DFT results

1. tetragonal Heusler Pt2MnGa: DFT-r2SCAN density of states at the Fermi level with spin-orbit coupling 0.29 per eV per atom
2. BaSr5 in P-62m, No. 189: DFT-r2SCAN magnetic moment per atom 0.0 Bohr magnetons per atom
3. Ti8Al in I4/mmm, No. 139: DFT-r2SCAN first-neighbor distance r(Ti–Al) 2.87 angstrom, shortest Ti–Ti bond length 2.87 angstrom
4. BaLa2Mg9 in R-3m, No. 166: DFT-r2SCAN bare plasma frequency ωpl 3.08 eV, vF,rms 3.66 ×10⁵ m/s, ρ0λ product 20.1 ×10⁻¹⁶ Ω m², minimum plasma frequency 2.97 eV, maximum plasma energy ħω_p 3.29 eV, product of resistivity and electron mean free path along the most favourable axis 17.5 ×10⁻¹⁶ Ω m²
5. TiCrGaC in P-6m2, No. 187: DFT-r2SCAN mean net atomic charge of Ti from Bader analysis 1.49 e, mean net atomic charge of Cr from Bader analysis 1.02 e, mean net atomic charge of Ga from Bader analysis -0.70 e, mean net atomic charge of C from Bader analysis -1.80 e
6. Rb2LiGaF6 in R-3m, No. 166: DFT-r2SCAN modulus of rigidity 26.4 GPa, Young's modulus 66.6 GPa, ν 0.26, ρ 4.30 g/cm3, incompressibility K 46.7 GPa, universal anisotropy index A^U 0.19
7. Sc3Zr3CuTe2 in P-62m, No. 189: DFT-r2SCAN principal EFG component Vzz at the Sc site -3.79 ×10²¹ V/m², EFG asymmetry (Sc) 0.48, modulus of the scandium nuclear quadrupole coupling e²Qq/h 20.2 MHz, highest ν_NQR(Sc) 4.22 MHz, principal EFG component Vzz at the Zr site 4.49 ×10²¹ V/m², EFG asymmetry (Zr) 0.46
8. AgPuO(PO4) in C2/c: r2SCAN+U formation energy per atom -2.5 eV/atom
9. CaNi6Al12 in R-3m, No. 166: DFT-r2SCAN Ca 3d PDOS at EF (states/eV/Ca atom) 0.099, Ni 3d PDOS at EF (states/eV/Ni atom) 0.13, Al 3p PDOS at EF (states/eV/Al atom) 0.11
10. Y6MnSn2 in P-62m: DFT-r2SCAN μ_0M_s 0.001 T, spin polarization P at the Fermi energy -67 %
11. MnCuAu4 in C2/m: DFT-r2SCAN maximum spin moment within an atomic sphere 4.21 μB
12. HfNiGe in Pnma: DFT-r2SCAN mean atomic volume 15 Å3/atom
13. La6SnBi in P4/mmm: DFT-r2SCAN L* (CIELAB colour) 80, CIELAB red-green coordinate a* 2, CIELAB b* 10, C* value in CIELAB color space 10
14. ScHf5 in Cm: DFT-r2SCAN interband ε2 at 0.5 eV 31, interband ε2 at 0.75 eV 42, interband ε2 at 1 eV 40, interband ε2 at 1.25 eV 29, interband ε2 at 1.5 eV 22, interband ε2 at 2 eV 22
15. Ba2PdGa4Ge3 in P-4m2, No. 115: DFT-r2SCAN formation energy per atom -0.5 eV/atom
16. ZrZn2 in P6/mmm, No. 191: DFT-r2SCAN unscreened intraband plasma energy 4.47 eV, unscreened plasma energy (minimum over polarisation directions) 4.26 eV, lowest plasmon energy 15.29 eV, solar absorptance at zero transmittance 49 %, daylight transmittance of a 10 nm film 32 %, energy width ΔE of the hyperbolic window 0.00 eV
17. Pd2CuZn8 in P-1, No. 2: DFT-r2SCAN Pd 4d PDOS at EF (states/eV/Pd atom) 0.13, Cu 3d PDOS at EF (states/eV/Cu atom) 0.080, Zn 3d PDOS at EF (states/eV/Zn atom) 0.006
18. CeAu2Cd in Fm-3m, No. 225: DFT-r2SCAN L* (CIELAB colour) 77, CIELAB red-green coordinate a* -3, CIELAB b* 11, C* value in CIELAB color space 11
19. Cs2PaPuS4 in P2/m, No. 10: r2SCAN+rVV10 Pa spin moment magnitude (with SOC) 0.97 μB, Pu spin moment magnitude (with SOC) 4.75 μB, net spin moment with SOC 6.74 μB per formula unit
20. C15H23NO in C2: r2SCAN with spin–orbit coupling VB spin splitting 0.00 meV, conduction-band spin splitting 0.00 meV
21. SmPdZn in P-62m, No. 189: DFT-r2SCAN abs. cross section per particle volume (small sphere in water, 400–700 nm) 21 μm²/μm³, abs. cross section per particle volume (small sphere in water, 700–1350 nm) 5.8 μm²/μm³
22. NaB3O3(OH)4 in C2/c, No. 15: DFT-r2SCAN effective mass of electrons 0.58 m_0
23. Ni7Ga in P-6m2, No. 187: DFT-r2SCAN L* (CIELAB colour) 85, CIELAB red-green coordinate a* -2, CIELAB b* 5, C* value in CIELAB color space 5
24. SrIn(BF4)F2 in P1, No. 1: r2SCAN+rVV10 hole mass along the a-axis 1.6 m_0, hole effective mass mh* at 11° from the b* axis 15 m_0, hole effective mass at 19° from the c axis 41 m_0